Calculated properties

InGaZnO4 in the amorphous phase, O atom (bonded to 3 In; to 2 In and 1 Zn without the defect; 2.03 Å from the defect) at an O vacancy (charge +2; the missing O was bonded to 3 In; nearest metals In at 2.1 Å, In at 2.2 Å, In at 2.2 Å, Zn at 3.0 Å and In at 3.2 Å) by DFT-r2SCAN (remark: not checked against measurements; a learned potential made the glass; without the cell's charged background, about 0.2 eV higher per unit of positive charge; with the core hole its sign may differ) => initial-state O 1s core-level binding energy shift relative to the O average in the defect-free film -0.55 eV, ΔE_B(O 1s, initial state) with respect to the same site in the defect-free cell 0.39 eV
a-In–Ga–Zn–O with cation ratio In:Ga:Zn = 4:2:3, O atom (neighbours Ga at 1.98 Å (which has 6 O), In at 2.06 Å (5 O), In at 2.09 Å (5 O); 3.71 Å from the defect) at an O vacancy holding one H (charge +1; as H on metal; the missing O was bonded to 1 In, 1 Ga and 2 Zn; nearest metals Zn at 1.9 Å, Zn at 2.0 Å, Ga at 2.9 Å, Ga at 3.0 Å and In at 3.7 Å) by DFT-r2SCAN (remark: not checked against measurements; a learned potential made the glass; includes a lasting rearrangement of the glass; without the cell's charged background, about 0.2 eV higher per unit of positive charge; with the core hole its sign may differ) => initial-state O 1s core-level binding energy shift relative to the O average in the defect-free film -0.24 eV, ΔE_B(O 1s, initial state) with respect to the same site in the defect-free cell -0.26 eV
a-In–Ga–Zn–O with cation ratio In:Ga:Zn = 1:1:2, O atom (bonded to 2 In and 2 Zn; 3.97 Å from the defect) at interstitial H (charge +1; as a hydroxyl; nearest metals Zn at 2.2 Å, Zn at 2.5 Å, In at 2.6 Å, In at 2.8 Å and In at 2.8 Å) by DFT-r2SCAN (remark: not checked against measurements; a learned potential made the glass; without the cell's charged background, about 0.2 eV higher per unit of positive charge; with the core hole its sign may differ) => initial-state O 1s core-level binding energy shift relative to the O average in the defect-free film 0.31 eV, ΔE_B(O 1s, initial state) with respect to the same site in the defect-free cell 0.12 eV
a-In–Ga–Zn–O with cation ratio In:Ga:Zn = 10:1:1, O atom (neighbours Zn at 1.99 Å (which has 4 O), Zn at 2.07 Å (5 O), In at 2.13 Å (4 O), In at 2.16 Å (4 O); 2.43 Å from the defect) at an O vacancy (charge 0; the missing O was bonded to 4 In; nearest metals In at 2.0 Å, In at 2.0 Å, In at 2.5 Å, In at 3.0 Å and Zn at 3.4 Å) by DFT-r2SCAN (remark: not checked against measurements; a learned potential made the glass; it may ionize in a larger cell; with the core hole its sign may differ) => initial-state O 1s core-level binding energy shift relative to the O average in the defect-free film 0.55 eV, ΔE_B(O 1s, initial state) with respect to the same site in the defect-free cell 0.37 eV
a-In–Ga–Zn–O with cation ratio In:Ga:Zn = 1:3:2, O atom (bonded to 1 In, 2 Ga and 1 Zn; to 1 In, 1 Ga and 1 Zn without the defect; 2.57 Å from the defect) at interstitial H (charge -1; as H on metal; nearest metals Zn at 1.7 Å, In at 1.8 Å, Ga at 2.8 Å, In at 3.2 Å and Zn at 3.2 Å) by DFT-r2SCAN (remark: not checked against measurements; a learned potential made the glass; the structure isn't a minimum in HSE06; usually not the lowest form at this charge; without the cell's charged background, about 0.2 eV higher per unit of positive charge; with the core hole its sign may differ) => initial-state O 1s core-level binding energy shift relative to the O average in the defect-free film -0.12 eV, ΔE_B(O 1s, initial state) with respect to the same site in the defect-free cell -0.06 eV
a-In–Ga–Zn–O with cation ratio In:Ga:Zn = 5:1:6, O atom (of a hydroxyl; neighbours Zn at 2.02 Å (which has 4 O), In at 2.13 Å (5 O), In at 2.52 Å (6 O); H at 1.014 Å; 1.01 Å from the defect) at interstitial H (charge +1; as a hydroxyl; nearest metals Zn at 2.5 Å, In at 2.5 Å, Ga at 2.6 Å, Zn at 2.7 Å and Zn at 3.0 Å) by DFT-r2SCAN (remark: not checked against measurements; a learned potential made the glass; includes a lasting rearrangement of the glass; without the cell's charged background, about 0.2 eV higher per unit of positive charge; with the core hole its sign may differ) => initial-state O 1s core-level binding energy shift relative to the O average in the defect-free film 0.68 eV, ΔE_B(O 1s, initial state) with respect to the same site in the defect-free cell 1.07 eV
amorphous In-Ga-Zn oxide (In:Ga:Zn = 5:1:3), O atom (bonded to 2 In and 2 Zn; 3.96 Å from the defect) at an O vacancy (charge +2; the missing O was bonded to 3 In and 1 Zn; nearest metals Zn at 2.1 Å, In at 2.5 Å, In at 2.8 Å, In at 2.9 Å and Zn at 3.2 Å) by DFT-r2SCAN (remark: not checked against measurements; a learned potential made the glass; includes a lasting rearrangement of the glass; without the cell's charged background, about 0.2 eV higher per unit of positive charge; with the core hole its sign may differ) => initial-state O 1s core-level binding energy shift relative to the O average in the defect-free film -0.25 eV, ΔE_B(O 1s, initial state) with respect to the same site in the defect-free cell -0.32 eV
a-In–Ga–Zn–O with cation ratio In:Ga:Zn = 2:1:2, O atom (bonded to 1 Ga and 3 Zn; 2.84 Å from the defect) at an O vacancy (charge 0; the missing O was bonded to 1 In, 1 Ga and 2 Zn; nearest metals Zn at 1.6 Å, Ga at 1.8 Å, Zn at 1.8 Å, In at 2.9 Å and Zn at 3.4 Å) by DFT-r2SCAN (remark: not checked against measurements; a learned potential made the glass; with the core hole its sign may differ) => initial-state O 1s core-level binding energy shift relative to the O average in the defect-free film -0.53 eV, ΔE_B(O 1s, initial state) with respect to the same site in the defect-free cell -0.09 eV